Calculated properties

With DFT-PBEsol, we obtain for the band of the Ge-H stretch of GeH bonded to Ge and two Si (2 modes per cell) at the reacting site after the step Cl* + H* → HCl(g) (with one atom from each of two neighbouring top atoms that aren't dimerised (GeH-Cl and GeH-H); each site atom also has an outer H) on otherwise H-covered Si(001)-2×1 (2.4 nm² cell) (remark: the product may have lower forms) an average interatomic distance in the bonds that stretch of 1.546 angstrom. Calculations on the band of the C-O stretch of CO bonded to Mo (the lower in wavenumber of 2 such; 2 modes per cell) at the reacting site after the step Mo(CO)6 → Mo(CO)5* + CO on hydroxylated monoclinic HfO2(-111), with 2.3 terminal OH and 2.3 bridging OH per nm² (1.3 nm² cell) with DFT-PBEsol (remark: the product may have lower forms) yield an average interatomic distance in the bonds that stretch of 1.155 angstrom.